DFT results

| compound | system | functional | remark | Ti-N distance in the transition state (breaking bond) [Å] | N-H distance in the transition state (forming bond) [Å] | magnitude of the transition state's imaginary frequency (rigid slab) [cm-1] | net Bader charge on the adsorbate in the transition state [e] | zero-point correction to the forward barrier [eV] |
|---|---|---|---|---|---|---|---|---|
| the reaction Ti(N(CH3)2)2Cl2* + H* → Ti(N(CH3)2)Cl2* + HN(CH3)2* on Al-terminated Al3Ti(110) precovered with 17.1 H per nm² | 1.4 nm² cell | rev-vdW-DF2 | the surface itself rearranges; the layer rearranges into a higher form than its reference, and a lower one may exist; the search may have missed a lower arrangement of the layer | 4.03 | 1.50 | 1103 | -1.52 | -0.05 |